With PBEsol+DMFT at 600 K with a fixed double counting, we obtain for HfMn4Mo (F-43m) (double counting: fixed, bands: pbesol, kelvin: 600) a magnetic ions' share of the states at the poorer edge of the gap by DMFT, taken as 0 if there is no gap or a wide band sets it of 0.00 %.

With r2SCAN+DMFT at 600 K with a fixed double counting, we obtain for Nb6Mn6Ge3SiBAs (P3) (double counting: fixed, bands: r2scan, kelvin: 600) a magnetic ions' share of the states at the poorer edge of the gap by DMFT, taken as 0 if there is no gap or a wide band sets it of 0.00 %.

Calculations on Mo2O3 (molybdenum sesquioxide) (Pbcn) (double counting: following, bands: r2scan, kelvin: 600) with r2SCAN+DMFT at 600 K with no U on the anions yield a magnetic ions' share of the states at the poorer edge of the gap by DMFT, taken as 0 if there is no gap or a wide band sets it of 0.00 %.

Calculations on Co3Pt (Pmmn) with r2SCAN+DMFT at 600 K with a fixed double counting yield a magnetic ions' share of the states at the poorer edge of the gap by DMFT, taken as 0 if there is no gap or a wide band sets it of 0.00 %.